We ran r2SCAN+rVV10 on the reaction GaH(g) + H* → GaH2* (insertion in a surface bond) at a surface In atom on H-precovered InN(0001) (H on three top atoms in four, 1.30 nm² cell) and found that its length of the new Ga-In bond in the product is 2.92 Å and its length of the new Ga-H bond in the product is 1.59 Å.